DFT results

[r²SCAN+rVV10 with HSE06 band edges] InSe(0001) [P63/mmc] on top of KCuO2(010): valence offset (film less substrate) = -0.263 eV, conduction offset (film less substrate) = -2.08 eV